Computed values

At the r²SCAN level, intermetallic Ti₂NbAl₉ (P3̄m1, No. 164) shows a compression modulus of 122 GPa.
At the MACE-MPA-0 (machine-learned potential) level, the scandium magnesium oxide Sc₂MgO₄ (R3m, No. 160) shows a compression modulus of 133 GPa.